{"compound": "2H-barium nickelate", "space_group": "P6₃/mmc, No. 194", "method": "G0W0 with the Bethe-Salpeter equation (from r2SCAN)", "energy of the lowest direct exciton by G0W0 and the Bethe-Salpeter equation [eV]": 1.75, "calculated binding energy of the exciton that the optical gap counts [eV]": 1.24}
{"compound": "palladium diselenide (PdSe₂)", "space_group": "C2/c, No. 15", "experiment": "PdSe2 (distorted pyrite-type orthorhombic, Pbca): band gap 0.4 eV", "method": "HSEsol", "calculated band gap [eV]": 0.73}
{"compound": "Cu₄HfTe₄", "space_group": "P-43m, No. 215", "method": "DFT (r2SCAN)", "density [g/cm³]": 7.04, "energy above competing phases [meV/atom]": 54, "cohesive energy [eV/atom]": 3.80}
{"compound": "WTc₂Ru₅", "space_group": "Amm2, No. 38", "method": "DFT (r2SCAN)", "volume [Å³ per atom]": 13.9}
{"compound": "LaTi2Rh2", "space_group": "I4/mmm", "method": "DFT (r2SCAN)", "energy of formation [eV per atom]": -0.69}
{"compound": "Hg4MnTe4S", "space_group": "I-4", "method": "r2SCAN+rVV10", "shear modulus [GPa]": 13, "Young's modulus [GPa]": 36}
{"compound": "LaMgPdSi₂", "space_group": "I-4m2, No. 119", "method": "r2SCAN+rVV10", "shear modulus [GPa]": 66, "Young's modulus [GPa]": 162}
{"compound": "U₂Mo", "space_group": "I4/mmm, No. 139", "method": "r2SCAN+rVV10", "largest atomic moment [μB]": 0.98, "magnetisation [T]": 0.00, "size of the spin polarisation at Fermi level [%]": 0.00, "lead of parallel spins over the best other order [meV per magnetic atom]": -6}
{"compound": "Mg₈SnGe₇As₁₂P₄", "space_group": "P1, No. 1", "method": "r2SCANh", "energy of formation [eV per atom]": -0.38}
{"compound": "MnSnI4", "space_group": "C2/m", "system": "scheme: MBD-FI, parts: layers", "method": "HSE06+TS (on r2SCAN+rVV10's structures, with its gain from restacking)", "exfoliation energy in HSE06+TS [meV/Å²]": 12.1}
{"compound": "Gd₂Co₂Al", "space_group": "Immm, No. 71", "method": "DFT (r2SCAN)", "calculated band gap [eV]": 0.00}
{"compound": "Ca₂Ga₂O₅", "space_group": "Ima2, No. 46", "system": "(211) surface", "method": "r2SCAN+rVV10", "surface energy [J/m²]": 1.58}